{"compound": "AlZnRu4CrMo", "space_group": "P4/mmm", "method": "DFT (PBEsol)", "bulk elastic modulus [GPa]": 259}
{"compound": "CsFe12Si16O48", "space_group": "C2", "method": "r²SCAN+U+rVV10", "largest site-resolved magnetic moment [μB]": 3.92, "saturation magnetic polarisation Js [T]": 0.01, "ferromagnetic stabilization energy relative to the lowest competing magnetic order [meV per magnetic atom]": -38}